Computed values

## BaCo(SeO$_4$)$_2$ [R$\bar{3}$]
r2SCAN+U results
electron mass m* in the basal (ab) plane: 0.51 m_0
m$_e$* along c: 0.65 m_0

## Tl2RaO2 [R-3m]
r2SCAN+rVV10 results
mean atoms-in-molecules (AIM) charge on Tl: 0.55 e
mean atoms-in-molecules (AIM) charge on Ra: 1.53 e
mean atoms-in-molecules (AIM) charge on O: -1.31 e